DFT results

We ran LAK on r²SCAN geometries on an O atom (bonded to 1 In and 2 Ga; 2.76 Å from the defect) at an O vacancy holding one H (charge -1; as H on metal; the missing O was bonded to 2 In and 1 Ga; nearest metals Ga at 1.6 Å, In at 2.3 Å, Ga at 3.3 Å, In at 3.6 Å and In at 3.7 Å) in a-InGaZnO4 (low density, 4.75 g/cc) (remark: such values missed their lab check; a learned potential made the glass; metals trap two of the electrons, and in HSE06 such forms are almost never as stable as charge +1) and found that its C_Q (e²qQ/h) of ¹⁷O is 4.82 MHz.